DFT results

1. F⁻-induced Ge-Ge bond breaking in Ge(OH)3-GeH3 (a germanium cluster model) in water, with 3 extra explicit water molecules and 1 M etchant, via an associative route: ωB97M-V/SMD//B3LYP-D4 (remark: this method missed its lab check; the change with temperature is unreliable; ωB97M-V's barriers for Ge and SiGe are far above those from measured etch rates) Gibbs free energy barrier at 80 °C (largest rise from the reactants or any preceding minimum) 143.1 kJ/mol, per-bond log10 TST rate (rate in s⁻¹) for 1 M etchant at T = 80 °C -8.3
2. Al_N substitution in the TiN(001)/amorphous SiO2/TiN(001) sandwich containing 1.7 extra O per nm², site 2.0 Å from the electrode's outer plane (interface 1), 5 Ti neighbours, 8.6×10¹³ /cm²: LAK (remark: one site in one model; the defect moves or rebonds away from this site; only its sign was checked against measurements) ΔΦ_e, positive for increasing effective work function -0.31 eV
3. reaction TeI2⁺(g) → TeI(g) + I⁺(g): ωB97M-V//ωB97X-D3(BJ) (remark: not checked against measurements) 0 K dissociation energy 3.46 eV
4. O-segregated Cu(111)/3C-SiC(-1-1-1) coincidence interface, C-terminated, 0.72 nm² of interface per solute atom, surface cell ratio 13:9, relative rotation 13.9°, residual SiC strain -1.4% / -1.4%: RPBE (remark: not checked against measurements; an idealized interface, with no sites tried inside the SiC) energy change on moving the solute from an interstitial site in bulk Cu to the most stable segregation site -1.12 eV
5. gaseous CoCp(CO), name: carbonyl(cyclopentadienyl)cobalt: r2SCAN-D4//ωB97X-D3(BJ) (remark: a ground state's spin is unsure) adiabatic ionisation potential (AIP) 7.57 eV
6. CH4* dissociation to CH3* + H* on Si-terminated PtSi(011) (cell axes ordered b < a < c): harmonic transition-state theory on rev-vdW-DF2 (remark: this method missed its lab check on barriers) log10 k_fwd (s⁻¹) at 200 °C -1.3, log10 k_fwd (s⁻¹) at 300 °C 0.7, log10 k_fwd (s⁻¹) at 400 °C 2.2, log10 of the reverse rate coefficient in s⁻¹ per surface site at 300 °C, for unit coverages of the reacting species -6.7, log10 of the reactive sticking coefficient at 300 °C -10.9
7. a-HfO2 (6.7 OH/nm²), reaction O-H* + Hf(NMe2)4 → O-Hf(NMe2)3* + HNMe2 (Hf(NMe2)4 = tetrakis(dimethylamido)hafnium), A = 1.19 nm² per cell: rev-vdW-DF2//r2SCAN+rVV10 (remark: not checked against measurements; one patch of a glass that a learned potential made) ΔE_rxn (separated reactants → adsorbed products) -2.69 eV, net reaction energy with reactants and products at infinite separation -1.76 eV, E_des of the gaseous product 0.94 eV
8. the reaction MoO2Cl2* → MoOCl2* + O* on Mo(110) precovered with 8.0 Cl per nm², 1.12 nm² cell: harmonic transition-state theory on r2SCAN+rVV10//rev-vdW-DF2 (remark: the same calculation in rev-vdW-DF2 missed its lab check on clean surfaces' barriers; the saddle has no imaginary mode on a rigid slab; the layer rearranges into a higher form than its reference, and a lower one may exist; may be too fast, as any rise to the separated fragments isn't counted) log10(s_r) at 300 °C, with s_r the reactive sticking coefficient without blocking by the layer 0.0
9. pristine Co(0001), tricarbonyl(trimethylenemethane)ruthenium adsorbed on a full inhibitor layer of aniline (bound by aniline → C6H6N* + ½ H2; 2.0 per nm²), lateral cell area 1.47 nm², under 10 Pa of gas: transition-state theory on rev-vdW-DF2//r2SCAN+rVV10 (remark: not checked against measurements; it binds more strongly between the inhibitors; rates may be too high at low temperature; the inhibitors move aside, over an unknown barrier; with estimated vibrations) log10(θ) at adsorption-desorption equilibrium for the intact molecule, 250 °C, reactions ignored -10.9
10. a-SiO2 (4.1 OH/nm²), full inhibitor layer of aniline (bound by aniline + OH* → C6H6N* + H2O), 3.4 molecules per nm² in a 1.45 nm² surface cell: HSE06-D3(BJ)//r2SCAN+rVV10 (remark: r2SCAN+rVV10 missed its lab check on layers' densities and losses; one patch of a glass that a learned potential made; the full layer is unfavourable at 200 °C and 100 Pa; the slab has a lower form; this layer may not form) average reaction energy per molecule 0.05 eV, reaction energy of putting back the most weakly held molecule 0.16 eV
11. aqueous conversion of [MoO3(C3H2O4)(H2O)]²⁻ (distorted octahedral, singlet, ligand bound by 2 carboxyl O) to [MoO3(C3H2O4)]²⁻ (trigonal bipyramidal, singlet, ligand bound by 2 carboxyl O), balanced by liquid water; ligand, in any protonation state: malonate: PBE0-D3(BJ)/SMD//B3LYP-D4 with no outer waters (remark: not checked against measurements) standard free energy change ΔG° at 25 °C -11.0 kJ/mol
12. aluminium (Al) (space group Fm-3m), H interstitial at the 1/2⟨110⟩ edge dislocation, dislocation with b = 1/2⟨110⟩ lying along ⟨112⟩ in the (111) slip plane, defect–image distance 9.8 Å along the line: DFT (PBEsol) (remark: the same calculation in r2SCAN missed its lab check; may be wrong, to judge by measurements) defect–dislocation binding energy, positive for attraction 0.18 eV
13. a-GaZnO (Ga:Zn = 1:2), O atom (bonded to 1 Ga and 3 Zn; 3.16 Å from the defect) at interstitial H (charge +1; as a hydroxyl; nearest metals Zn at 2.5 Å, Zn at 2.5 Å, Zn at 2.5 Å, Zn at 2.9 Å and Ga at 2.9 Å): DFT (r2SCAN) (remark: such values missed their lab check; a learned potential made the glass) oxygen-17 quadrupolar coupling C_Q 2.16 MHz, η (EFG) 0.82
14. silicon (100) surface, 2×1 dimer reconstruction, with one hydrogen atom on each dimer atom, reaction Si-H* + MoOF4 → Si-(MoOF4·H)*, lateral cell area 1.18 nm², under 10 Pa of gas: transition-state theory on rev-vdW-DF2//r2SCAN+rVV10 (remark: this method missed its lab check on sticking probabilities; an electron probably moves on adsorption; with estimated vibrations) lg(k/s⁻¹) for the reaction starting from the adsorbed state, 250 °C 3.2
15. amorphous Ga-Zn oxide (Ga:Zn = 1:5), O atom (bonded to 1 Ga and 2 Zn; 3.87 Å from the defect) at interstitial H (charge -1; as a hydroxyl; nearest metals Zn at 2.2 Å, Ga at 2.3 Å, Zn at 2.5 Å, Zn at 2.6 Å and Zn at 2.7 Å): HSE06 on r2SCAN geometries (remark: such values missed their lab check; a learned potential made the glass; metals trap two of the electrons, and in HSE06 such forms are almost never as stable as charge +1; includes a lasting rearrangement of the glass) oxygen-17 quadrupolar coupling C_Q 4.03 MHz
16. the gas-phase insertion RhCl(PF3)2 + SiF2 → Rh(SiClF2)(PF3)2: ωB97X-D3(BJ) (remark: the bond is only partly broken in the product) Hirshfeld charge at the Rh center of the product -0.03 e, Hirshfeld charge at the Si center of the product 0.36 e
17. EtCpH adsorbed on Ru/Si-terminated CsCl-type RuSi(110), EtCpH: 1-ethylcyclopentadiene: rev-vdW-DF2 (remark: this method missed its lab check) E_ads (negative if bound) -1.45 eV, formation energy (reference species: CH4(g), H2(g)) 5.65 eV
18. wurtzite CoO(0001) with 5.7 bridging OH per nm² (a model of cobalt's native oxide), tetrakis(ethylmethylamido)hafnium adsorbed, 1.40 nm² cell: transition-state theory on HSE06-D3(BJ)//r2SCAN+rVV10 (remark: not checked against measurements; includes a rearrangement of the surface) activation energy for molecular desorption from the Arrhenius equation at 250 °C 2.14 eV, log10 k_des (k_des in s⁻¹) for desorption of the intact molecule at 150 °C -1.6, log10 k_des (k_des in s⁻¹) for desorption of the intact molecule at 250 °C 3.3, log10 k_des (k_des in s⁻¹) for desorption of the intact molecule at 350 °C 6.6, log10 k_des (k_des in s⁻¹) for desorption of the intact molecule at 450 °C 9.0
19. gas-phase TaOI fragmenting into TaI and atomic oxygen: B2GP-PLYP-D3(BJ)//ωB97X-D3(BJ) (remark: not checked against measurements; a ground state's spin is unsure) bond dissociation energy (BDE) at 0 K 8.57 eV
20. ionizing electron–Si(NCO)2 collision producing Si(NCO) + NCO⁺ + 2e in the gas phase: r2SCAN-D4//ωB97X-D3(BJ) (remark: not checked against measurements) 0 K thermochemical limit for the reaction 16.34 eV
21. gaseous RhF⁻, quartet, anion of: rhodium monofluoride: B2GP-PLYP-D3(BJ)//ωB97X-D3(BJ) (remark: the doublet is spin-contaminated, so the true gap may differ much; a ground state's spin is unsure) ΔE_elec (doublet − quartet) 0.09 eV
22. gas-phase dissociation MoO2Cl(NMe2)⁺ → MoO2(NMe2) + Cl⁺: ωB97M-V//ωB97X-D3(BJ) (remark: not checked against measurements) 0 K dissociation energy 8.16 eV
23. the gas-phase dissociative electron attachment e⁻ + SnH2(OMe)2 → SnH2(OMe) + OCH3⁻: CCSD(T)//ωB97X-D3(BJ) (remark: not checked against measurements) 0 K thermochemical limit for the reaction 1.93 eV
24. β-Si3N4 (0001) facet functionalized with NH2 at 6.0/nm² and NH at 6.0/nm², C atom (in C4H8O; bonded to 2 H and 2 C; one of 2 alike) of reacted butanal (turned into C4H10NO (with NH2 from the slab, on Si)), θ = 0.67 nm⁻²: r2SCAN+rVV10 (remark: other products may be lower) minimum bond distance r_min(C–H) 1.09 Å, longest C–H bond length 1.10 Å, r(C-C) 1.52 Å, z coordinate relative to the highest non-hydrogen atom of the slab without adsorbate 2.3 Å